Calculations on randomly distributed Si_Mo substitutional defects in moly disilicide (MoSi2) (space group I4/mmm, #139) (37% of Mo sites, equivalent to 12.2 per 100 total lattice sites) with PBEsol (remark: the lattice partly rebuilt itself on relaxing) yield a typical Mo–Mo nearest-neighbor distance of 3.18 Å, a typical dNN(Mo→Si) of 2.55 Å and a typical Si–Si nearest-neighbor distance of 2.47 Å.